Calculated properties

PBEsol ΔSCF on r²SCAN+rVV10 geometries run on bare TiN(100), surface Ti atom (bonded to 5 N, and to N of the adsorbate; 0.2 Å below the adsorbate-free surface's top heavy atom) beside reacted trisilylamine (rearranged), coverage 0.86 per nm² (remark: its lab check passed, but had no case like this; other products may be lower) finished: core-level Ti 2p3/2 binding-energy shift (relative to the substrate's own line) = -0.14 eV
RPBE ΔSCF on r²SCAN+rVV10 geometries run on clean C54-TiSi2(001) slab, surface Ti atom (bonded to 6 Si, and to N of the adsorbate; 0.1 Å below the adsorbate-free surface's top heavy atom) beside reacted NO (split into N (on Si and Ti) and O (on Si and Ti)), coverage 0.64 per nm² (remark: its lab check passed, but had no case like this; the thin slab distorts; the surface is metastable, as it has a lower form; other products may be lower) finished: core-level Ti 2p3/2 binding-energy shift (relative to the substrate's own line) = 0.51 eV